First-principles data

| crystal | theory | oxygen coverage [ML] |
|---|---|---|
| oxygen on Pt_ML/Ru(0001) exposed to 1000 L O2 at 250 K | kinetic Monte Carlo on PET-MAD (a learned potential) | 0.51 |